gaseous AlMe3(OMe2) (name: (dimethyl ether)trimethylaluminium) was studied in G0W0@ωB97X-D3(BJ)//ωB97X-D3(BJ), where its binding energy of occupied level 1, counted from the highest, with levels of like energy grouped equals 9.3 eV. Sb substituting for Ti in amorphous Ti42Si8N50 (mean over sites) was studied in RPBE on r²SCAN geometries (remark: not checked against measurements; a learned potential made the glass), where its E_sub (vs. bulk Sb and bulk Ti) equals 4.29 eV. the reaction Cu(P(CH3)3)(Cp)* → Cu(P(CH3)3)* + (Cp)* on Al-terminated θ-CuAl2(001) precovered with 2.7 CH3CH(CH2)CH3 per nm² (1.83 nm² cell) was studied in RPBE//rev-vdW-DF2 (remark: the surface itself rearranges; a bond is so stretched that an adsorbate may be little more than its pieces; the layer rearranges into a higher form than its reference, and a lower one may exist; the saddle has no imaginary mode on a rigid slab; the search may have missed a lower arrangement of the layer; the reactant is unbound in this method, so this means little), where its activation energy (E_a) relative to the adsorbed reactant state equals 0.18 eV. Within r²SCAN, N-doped CdTe (F-43m, 9.0×10²⁰ cm⁻³, 6.25% of Te sites substituted) (periodic array of neutral dopants, at the undoped r2SCAN+rVV10 lattice, no spin-orbit coupling) (remark: not checked against measurements) is found to have a host-core-aligned shift of the valence band maximum (VBM) with doping of -0.005 eV, a spectral weight retained by the valence band edge of 91 %, a N contribution to the valence band maximum of 4.2 %, a dopant-induced CB edge shift (host-core reference) of -0.358 eV, a spectral weight retained by the conduction band edge of 85 % and a N-projected weight of the conduction-band edge of 4.4 %. Within HSE, a vacancy–Sc defect pair (V_Al–Sc_Al) in AlN (net spin 3 μB at charge 0 and 2 μB at charge -1) (remark: the spin is unsure; such values missed their lab check) is found to have a lattice relaxation energy in charge state 0, starting from the relaxed structure of charge state -1 of 0.61 eV, a Huang–Rhys factor S for relaxation in charge state 0 from the geometry of charge state -1 of 13, an energy of the effective phonon mode at charge 0, 1D configuration coordinate for the 0/-1 transition of 38 meV, a lattice relaxation energy in charge state -1, starting from the relaxed structure of charge state 0 of 0.72 eV, a Huang–Rhys factor S for relaxation in charge state -1 from the geometry of charge state 0 of 14 and an energy of the effective phonon mode at charge -1, 1D configuration coordinate for the 0/-1 transition of 41 meV. The Si interstitial in Mo2C (Pbcn, no. 60) was studied in PBEsol on r²SCAN geometries (remark: not checked against measurements), where its dissolution energy of Si, referenced to bulk Si equals 3.49 eV. A Si atom (in H4Si2; bonded to 2 H and Si, and to N of the surface; one of 2 alike) of reacted Si2H6 (split into H4Si2 (on N) and 2 × H (on Ga)) on bare GaN(10-10) (coverage 1.01 per nm²) was studied in HSE06 ΔSCF on r²SCAN+rVV10 geometries (remark: not checked against measurements; other products may be lower), where its Si 2p3/2 XPS chemical shift referenced to the Si atom bonded to Si and 3 H in the free Si2H6 molecule equals -0.52 eV. Within a mean-field microkinetic model on rev-vdW-DF2 (worse than guessing on published processes), thermal ALD of Ni2Al3 on Al-terminated Ni2Al3(10-11) from Ni(iPr-amd)2, then Al(CH3CH(CH2)CH3)3 (doses: 10 Pa for 2 s then 100 Pa for 10 s, with 5 s purges, iPr-amd: N,N'-diisopropylacetamidinate) (remark: this model missed its lab check; the precursor already loosens a ligand as it lands; the model has no sink for the precursor's carbon, so any that stays limits growth; saturation is unsure, as dense layers rebuild the surface; no growth of Ni2Al3, with solid AlN favoured; that may be false, as this functional puts deposition too far uphill; the co-reactant alone keeps depositing its own metal) is found to have a net Al GPC at 100 °C of -0.0066 atoms/nm² and a net Ni GPC at 100 °C of 0.00 atoms/nm². Within r²SCAN+rVV10, an MFM capacitor at V = 0 (film: Pca21 Hf0.5Zr0.5O2 (001), both electrodes: TiN (111) with Ti termination) (8 cation planes thick, ordered alloy, rock-salt TiN strained to fit the film, abrupt single-domain model, polarization counted from cubic fluorite, with Zr in place of all the outermost cations at its top interface, at the bottom electrode) (remark: this method missed its lab check; electrons in the film probably pin an interface's barrier; includes any change in the interface's bonding) is found to have a change in electron barrier height on polarisation reversal (pointing away from the electrode minus towards it) of 0.46 eV. Within r²SCAN, a Zn atom (neighbours O at 1.87, 1.94, 1.99 and 2.23 Å; nearest metal Zn at 2.62 Å) in amorphous In-Ga-Zn oxide (In:Ga:Zn = 2:1:2) (defect-free, quenched sample 5) (remark: not checked against measurements; a learned potential made the glass) is found to have an initial-state chemical shift of the Zn 1s binding energy from its mean in the defect-free film of 0.32 eV. Within RPBE-D3//r²SCAN+rVV10, MoCl5 adsorbed on bare monoclinic HfO2(001) (coverage 0.95 per nm², intact) (remark: not checked against measurements; the surface is metastable, as it has a lower form) is found to have an adsorption energy (negative if bound) of -2.62 eV. Within LAK on r²SCAN geometries, an In atom (bonded to 6 O; 3.75 Å from the defect) at an O vacancy holding two H (charge +2; as one H on metal and a hydroxyl; the missing O was bonded to 2 In and 2 Ga; nearest metals Ga at 1.7 Å, In at 2.3 Å, In at 2.4 Å, Ga at 2.6 Å and In at 3.5 Å) in amorphous In-Ga-Zn oxide (In:Ga:Zn = 3:2:1) (remark: such values missed their lab check, which had only other elements; a learned potential made the glass; the sign means little, as η is near 1) is found to have a QCC C_Q for In-115 of 225 MHz. Within HSE06-D3(BJ)//r²SCAN+rVV10, the reaction O-Zr(NEtMe)2(OH)* + H2O → O-Zr(NEtMe)(OH)2* + HNEtMe (co-reactant's ligand exchange; following O-H* + Zr(NEtMe)4 → O-Zr(NEtMe)3* + HNEtMe and then O-Zr(NEtMe)3* + H2O → O-Zr(NEtMe)2(OH)* + HNEtMe; the grafted Zr is bonded to one O and one OH of the surface) on α-cristobalite SiO2(101) with a single-silanol density of 4.9 nm⁻² (1.63 nm² cell) is found to have a vacuum-referenced LUMO level of the slab after the step and desorption of any gaseous product of -1.09 eV. WSSe bilayer in the midpoint stacking of AbA BcB and AbA CaC, layers Se-W-S (lower) and S-W-Se (upper) counted from the bottom (at -4% biaxial strain, sites lettered from the bottom, anions in capitals) was studied in optB86b-vdW (remark: not checked against measurements; sensitive to the choice of valence shells), where its energy measured from that of the AbA BcB registry equals 13.58 meV per unit cell and its interlayer gap Δz between the interfacial atomic planes equals 3.194 Å. Within rev-vdW-DF2//r²SCAN+rVV10, the reaction AlMe* → Al* + Me* (further dissociation; following AlMe3 → AlMe2* + Me* and then AlMe2* → AlMe* + Me*; the grafted Al is bonded to three Cu of the surface) on uncovered Cu(111) surface (0.88 nm² cell) (remark: not checked against measurements) is found to have a reaction energy, E(products) − E(reactants) of 1.35 eV and a reaction energy into the product at the optimal site identified of 0.55 eV. Within PBEsol on HSE06 geometries, Sc on Zr's site next to Ti on Zr's site in monoclinic ZrO2 (P21/c) (charge 0, spin 1/2, about C1 symmetry, nucleus: Zr with 7 O at 2.06 to 2.26 Å, 2.26 Å from the atom with the most spin) (remark: a lower, rearranged state exists; the isotropic part lacks core polarization) is found to have an axial hyperfine parameter b of ⁹¹Zr (defined by A∥ = a + 2b) of 0.27 MHz. A vacancy–N defect pair (V_Zr–N_i) in Al3Zr (I4/mmm, no. 139) (D023 structure) was studied in RPBE (remark: not checked against measurements), where its ΔE_f relative to the most stable N site (Al-rich limit set by E_f = 0 for a native defect) equals 0.00 eV, its ΔE_f relative to the most stable N site (Zr-rich limit set by E_f = 0 for a native defect) equals 1.72 eV and its formation energy relative to the most stable N site, at the midpoint of the chemical potential range equals 0.50 eV. Within PBE0-D3(BJ) on r²SCAN+rVV10 geometries, one Ne atom in a-TiSi2O6 (at one cell's bottleneck, in a ring of 3 Ti, 4 Si and 7 O atoms, centred 2.22 Å from the nearest atom of the undisturbed glass, closest contact Ne to O 2.40 Å) (remark: not checked against measurements; a learned potential made the glass) is found to have an activation energy for permeation, from the gas phase to the top of the easiest path through the glass of 0.53 eV. substitutional H (Si site, 4.2 Å deep) in Si-terminated RhSi(011) (MnP prototype) (axes b < a < c, H sits at the side of the vacancy, whose formation is included) was studied in BEEF-vdW on rescaled rev-vdW-DF2 geometries (remark: the same calculation in rev-vdW-DF2 missed its lab check on pure metals), where its ΔE_sub for H replacing Si, gas-phase ½ H2 and solid Si references equals 2.56 eV. Within transition-state theory with Eckart tunneling on r²SCAN-D4//ωB97X-D3(BJ), the protonolysis reaction Ru(NH2)F4(g) + NH3(g) → Ru(NH2)2F3(g) + HF(g) (remark: the same calculation in ωB97M-V missed its lab check on rates; overstated, as the saddle lies below the reactants) is found to have a log10(k_∞/cm³ molecule⁻¹ s⁻¹) at 100 °C of -9.3, a log10(k_∞/cm³ molecule⁻¹ s⁻¹) at 200 °C of -9.7, a log10(k_∞/cm³ molecule⁻¹ s⁻¹) at 300 °C of -10.3 and a log10(k_∞/cm³ molecule⁻¹ s⁻¹) at 400 °C of -10.8. Within G0W0@ωB97X-D3(BJ)//ωB97X-D3(BJ), gaseous WF5(SH) (name: pentafluoro(sulfanyl)tungsten) (remark: not checked against measurements) is found to have a binding energy of occupied level 13, counted from the highest, with levels of like energy grouped of 23.6 eV, a binding energy of occupied level 14, counted from the highest, with levels of like energy grouped of 36.8 eV and a binding energy of occupied level 15, counted from the highest, with levels of like energy grouped of 37.8 eV. the second intermediate in the aqueous oxidation of the Si-Sn bond of SiH3-SnH3 (a cluster model of SiGeSn) by HO2⁻ (3 further explicit waters, etchant at 1 mol/L, multistep oxidation; at this point: with the bond broken and a new group on the center) was studied in ωB97M-V/SMD//B3LYP-D4, where its intrinsic atomic orbital (IAO) charge on the Si center equals 1.01 e, its IAO atomic charge on the departing Sn atom equals -0.21 e and its bond order (Wiberg) of the new Si–O linkage equals 0.68. the surface reaction SiH2I2* → SiH2I* + I* on CsCl-type RuSi (110), Ru/Si-terminated, carrying 7.2 Cl per nm² beforehand (0.97 nm² cell) was studied in RPBE//rev-vdW-DF2 (remark: the surface itself rearranges; any barrier to entering the layer is left out; only an estimate, as no saddle converged), where its E_TS − E(gas-phase reactant) equals 1.57 eV. Within HSE, a Te–Se defect pair (Te_Si–Se_Si) in Si (charge +1, spin 1/2, about C3v symmetry, nucleus: Si with 4 Si at 2.35 to 2.36 Å, 3.87 Å from the atom with the most spin, mean of 3 alike) (remark: probably depends on the cell's size; sensitive to the k-mesh; the isotropic part lacks core polarization) is found to have a Fermi-contact hyperfine coupling a for silicon-29 of -15.7 MHz and an anisotropic part b of the silicon-29 hyperfine interaction (where A∥ = a + 2b) of -0.70 MHz. Within harmonic transition-state theory on r²SCAN+rVV10//rev-vdW-DF2, the reaction CH3OH* + O* → CH3O* + OH* on Mo(110) precovered with 6.2 O per nm² (1.12 nm² cell) (remark: the same calculation in rev-vdW-DF2 missed its lab check on clean surfaces' barriers) is found to have a 200 °C forward rate constant per site at unit coverages, log10(k/s⁻¹) of 9.9, a 300 °C forward rate constant per site at unit coverages, log10(k/s⁻¹) of 10.5, a 400 °C forward rate constant per site at unit coverages, log10(k/s⁻¹) of 10.8 and a log10 of the reverse reaction rate per site in s⁻¹ at unit coverages and 300 °C of 5.2. the reaction Ru(acac)2(CO)2(g) + Al(CH3CH(CH2)CH3)3(g) → RuAl(s) + 9/2 CH3C(CH2)CH3(g) + 6 CO(g) + 5/2 H2(g) (acac: acetylacetonate) was studied in optB88-vdW//rev-vdW-DF2 (remark: this method missed its lab check, putting depositions too far uphill), where its reaction energy from total electronic energies equals 7.84 eV, its Gibbs reaction energy at 200 °C, all gases at 1 bar each equals -1.26 eV, its Gibbs reaction energy at 300 °C, all gases at 1 bar each equals -2.92 eV and its Gibbs reaction energy at 400 °C, all gases at 1 bar each equals -4.56 eV. Zr on W's site in amorphous WSi2 (mean over sites) was studied in PBEsol on r²SCAN geometries (remark: not checked against measurements; a learned potential made the glass; only 2 sites gave a value; sites were chosen for an easy hop of the host's atom), where its binding energy to a neighboring W vacancy (positive = attractive) equals -0.08 eV. Within r²SCAN-D4//ωB97X-D3(BJ), the homogeneous gas reaction of Pt(PF3)3 with N2O yielding PtO(PF3)3 and N2 by transfer of an oxygen atom (remark: the same calculation in ωB97M-V missed its lab check on activation energies; strong spin-orbit coupling is left out; a far lower saddle may exist) is found to have an enthalpy change from the isolated reactants to the transition state of step 1 of 2 on the S = 1 surface at 298 K of 232.0 kJ/mol. CH3CCC(CH3)O(ads) → CH3CCCCH3(ads) + O(ads) on CoSi2(110) with mixed Co/Si termination was studied in RPBE//rev-vdW-DF2 (remark: not checked against measurements), where its reaction energy at infinite separation of the adsorbed species equals -0.79 eV. the gas-phase dissociation MoCl5(NiPr2)⁻ → MoCl4(NiPr2)⁻ + Cl was studied in ωB97M-V//ωB97X-D3(BJ) (remark: not checked against measurements; far from the other functionals), where its fragmentation energy at 0 K equals 1.74 eV. The Ta interstitial in hexagonal La2O3 (in the lowest form on its migration path) was studied in GGA-PBEsol (remark: a rival form or path lies close; not checked against measurements), where its defect relaxation volume in charge state +2 at E_F = E_VBM equals 17.1 Å³ and its charge-state +2 relaxation volume, Fermi level pinned to the conduction band edge equals 17.7 Å³. Within DD-PBE0 on HSE06 geometries, a N–Hf defect pair (N_O–Hf_Ge) in quartz-type GeO2 (charge +1, spin 1, about C1 symmetry, nucleus: O with 1 Ge at 1.73 Å and 1 Hf at 1.90 Å, 2.88 Å from the atom with the most spin) is found to have a ¹⁷O isotropic hyperfine coupling constant of -1.19 MHz, a uniaxial hyperfine constant b of the oxygen-17 nucleus (A∥ = a + 2b) of -1.27 MHz, a ¹⁷O C_Q of -4.83 MHz and a net unpaired spin inside the atomic Voronoi polyhedron of 0.012 electrons.